DFT results

According to r2SCAN, monoclinic SrNb$_2$V$_2$O$_{11}$ (Cm, No. 8) has a largest electrons' part of the Pockels coefficient of 0.66 pm/V.
At the r2SCAN level, cation-ordered orthorhombic ZnTiN$_2$ (remark: signs depend on the cell's orientation) shows a piezoelectric stress coefficient (e15) of -0.05 C/m², a piezoelectric stress coefficient (e24) of 0.00 C/m², a piezoelectric stress coefficient (e31) of 0.30 C/m², a piezoelectric stress coefficient (e32) of 0.16 C/m² and a piezoelectric stress coefficient (e33) of -0.89 C/m².